DFT results

Q: What does DD-PBE0 on HSE06 geometries give for the (Zn_In + N_O) complex in c-In2O3 (charge +2, spin 1, on the In site with 6 O at a mean 2.19 Å, about C1 symmetry, nucleus: In with 5 O at 2.10 to 2.17 Å, 3.35 Å from the atom with the most spin)?
A: The quadrupolar coupling constant CQ of ¹¹⁵In is 224 MHz and the net unpaired spin inside the atomic Voronoi polyhedron is 0.008 electrons.